First-principles data

compound	symmetry	system	theory	M_tot per cell [μB]	maximum atom-resolved spin moment [μB]
KLaTi2O6	C2/m	N dopant on an O site (4-fold site), 1 in 18	DFT-LDA	1	0.855